crystal	case	functional	remark	specific resistance added to the clean boundary's [fΩ m²]	specific resistance [fΩ m²]	mean electron reflection probability [%]	Landauer conductance per area [×10¹⁵ S/m²]
C at the Σ13(510)[001] symmetric tilt GB in bcc Mo	interstitial solute, N/A = 1.32 nm⁻²	r2SCAN + Landauer transport	this method missed its lab check on pure metals' clean boundaries; may not be converged	-0.002	0.586	42.0	0.7163